Calculated properties

PbSn4HgSe6 (space group #10), +3% (010) biaxial strain
functional: HSE06 hybrid DFT
computed energy gap: 0.00 eV

Ni3Ge4 (space group #12)
functional: MACE-MPA-0 (machine-learned potential)
enthalpy of formation: -0.25 eV atom⁻¹

Ti4ZnRh (space group P4/nmm), +0.75% uniaxial strain along [110]
functional: DFT (PBEsol)
mean atomic volume: 15.3 A^3/atom

Pd4InGa5 (space group #8)
functional: r2SCAN meta-GGA
remark: doubtful: it includes the strain energy of another functional's geometry
enthalpy of formation: -0.56 eV atom⁻¹

BaSrCa4P2Bi2 (space group #107)
functional: DFT (PBEsol)
c13: 16.92 GPa
c33: 32.49 GPa
c44: 8.18 GPa
Voigt-Reuss-Hill Poisson ratio ν_VRH: 0.284
longitudinal sound velocity vl (polycrystalline): 3.430 km s⁻¹
shear sound speed (polycrystalline): 1.884 km s⁻¹

SnGeSi4C4 (space group Cm), -3.6% biaxial strain in the (010) plane
functional: PET-OMAD-S (machine-learned potential)
mean atomic volume: 12.4 A^3/atom

NaLiCrO4 (space group I-4)
functional: evGW0@r2SCAN
computed minimum vertical band gap: 7.025 eV

In3AlGaP2As3 (space group #6), -2.4% uniaxial strain parallel to [001]
functional: HSE06 hybrid DFT
computed minimum vertical band gap: 1.133 eV
total energy per atom referenced to zero strain: 5.273 meV/atom
uniaxial tensile stress (negative in compression): -2.858 GPa

Na2InAlTe4 (space group #82)
functional: DFT (PBEsol)
enthalpy of formation: -0.57 eV atom⁻¹

CoPt2Ni8 (space group #12), +0.5% (010) biaxial strain
functional: DFT (PBEsol)
mean atomic volume: 11.4 A^3/atom

fcc copper
functional: WC
DOS near EF (about ±0.2 eV): 0.298 states/eV per atom
average band velocity magnitude at EF: 10.96 10⁵ m/s

Pb2ZrO2Se2 (space group #139), +3% uniaxial strain parallel to [110]
functional: PET-OMAD-S (machine-learned potential)
total energy per atom referenced to zero strain: 10.52 meV/atom
uniaxial tensile stress (negative in compression): 5.468 GPa